| Compound | System | Functional | Remark | Splitting between the two highest valence bands at K [meV] | Average electrostatic potential at the top-layer atoms relative to the bottom-layer atoms [mV] |
|---|---|---|---|---|---|
| a parallel bilayer of MoS2 in AbA BcB stacking | at +2% biaxial strain, sites lettered from the bottom, anions in capitals | HSE06 on r2SCAN+rVV10 geometries | not checked against measurements | 60 | -54.7 |